DFT results

Crystal, Space group, System, Theory, Result
monoclinic AlB2N3, Cm, "(010) surface, t_film = 5.3 Å", HSE06@PBE, calculated smallest direct gap 3.744 eV
monoclinic Nb2W2Mo, C2/m, "(100) surface, t_film = 19.4 Å", DFT-LDA, calculated band gap 0.00 eV